Computed values

| Crystal | Symmetry | Method | Remark | Near-Fermi-level density of states (DOS, window half-width ≈ 0.4 eV) [states/eV per atom] |
|---|---|---|---|---|
| WAlSe3S | Amm2 | DFT-PBEsol | doubtful: the cells may differ in a second way, such as a distortion that only some of them made, so their differences needn't come from the stated change | 0.411 |